| Crystal | Symmetry | Case | Theory | Result |
|---|---|---|---|---|
| LiFeZrO4 | Imma, No. 74 | - | PBE+U | mean atomic volume 12.1 Å3/atom |
| thiospinel CoNi2S4 | - | -1% (100) biaxial strain | DFT-PBE | mean atomic volume 14.7 Å3/atom |
| ZrTi4V2N7 | R3m | - | DFT (LDA) | density of states within about 0.4 eV of the Fermi energy 0.536 states/eV per atom |
| Al2PAs | R3m, No. 160 | - | PBE+D3(BJ) | calculated electronic band gap 1.41 eV |